First-principles data

We ran SevenNet-0 (machine-learned potential) on Mg<sub>3</sub>Zn<sub>2</sub>Ag<sub>3</sub> in P-62m and found that its ΔH<sub>f</sub> is -0.13 eV per atom.
When double perovskite Sr<sub>2</sub>AlTaO<sub>6</sub> in Fm-3m (ε_[001] = -2.4%, uniaxial) is calculated with HSE06, the mass density is 6.832 g/cm^3, the average nearest-neighbor distance is 2.069 Å, the minimum distance from Al to its nearest neighbors is 1.848 Å, the longest Al bond length in the first coordination shell is 1.935 Å and the ⟨ε<sub>⊥</sub>⟩ is 0.692 %.
We ran HSE06 on Ga<sub>2</sub>MoWO<sub>8</sub>F<sub>2</sub> in P-4m2 (ε_[100] = +0.8%, uniaxial) and found that its volume per atom is 13.2 Å³/atom.
When K2NiCl4 in P4/mmm (on the lattice of K2PtCl4) is calculated with r2SCAN, the average nearest-neighbor distance is 2.493 Å and the avg. NN distance at the Ni site (4 neighbors) is 2.195 Å.
When LiAlTe<sub>2</sub> in P3m1 is calculated with r2SCAN, the calculated minimum direct band gap is 1.562 eV.
When RbCa<sub>2</sub>Cl<sub>5</sub> in Immm (at 1.5 GPa) is calculated with PET-MAD-S 1.6+D3(BJ) (machine-learned potential), the volume per atom is 25.4 Å³/atom.
We ran optB88-vdW on LuH2Br in R-3m and found that its volume per atom is 14.6 Å³/atom.
When Al<sub>4</sub>NP<sub>2</sub>As in Pm is calculated with r²SCAN+rVV10 (remark: doubtful: the gap is so narrow that the bands may be inverted), the electron band mass is 0.19 m₀.
We ran r²SCAN+SOC on LuPdCuSn in F-43m (cell parameters taken from ScPdCuSn) and found that its density of states within about 0.2 eV of the Fermi energy is 0.293 states/eV per atom and its mean Fermi velocity ⟨v<sub>F</sub>⟩ is 6.683 10⁵ m/s.
When SrP<sub>4</sub> in P2<sub>1</sub>/c is calculated with r²SCAN+D4, the ΔH<sub>f</sub> is -0.57 eV per atom.
When LaZn<sub>2</sub>P<sub>2</sub> in I4/mmm is calculated with r2SCAN, the ΔH<sub>f</sub> is -0.76 eV per atom.
We ran PET-MAD-S 1.6 (machine-learned potential) on Cu<sub>2</sub>CdGeS<sub>2</sub>Te<sub>2</sub> in Fmm2 (remark: without LO-TO splitting) and found that its highest-frequency Γ mode without LO–TO splitting is 301 cm⁻¹.
We ran TASK on BaCaS<sub>2</sub> in R-3m and found that its calculated electronic band gap is 3.48 eV.
We ran r2SCAN on Sc<sub>2</sub>RuAg<sub>2</sub> in I4/mmm (remark: without LO-TO splitting) and found that its highest-frequency Γ mode without LO–TO splitting is 300 cm⁻¹.
We ran PBEsol+DMFT on MoGeSi in I4mm and found that its calculated electronic band gap is 0.00 eV.
We ran r²SCAN+SOC on Pb<sub>7</sub>Ge<sub>4</sub>Si in P3m1 (cell parameters taken from Sn<sub>7</sub>Ge<sub>4</sub>Si) and found that its density of states within about 0.4 eV of the Fermi energy is 0.194 states/eV per atom.